Simulation summary

monoclinic HfO2 (P21/c), Ir on Hf's site, charge +2, spin 3/2, about C1 symmetry, nucleus: Hf with 7 O at 2.02 to 2.40 Å, 3.39 Å from the atom with the most spin by r2SCAN on HSE06 geometries (remark: hardly checked against measurements for such a metal; the ground state is unsure; the isotropic part lacks core polarization) => ¹⁷⁷Hf Fermi contact hyperfine interaction 5.33 MHz, dipolar ¹⁷⁷Hf hyperfine coupling constant T (A∥ = a_iso + 2T) 0.64 MHz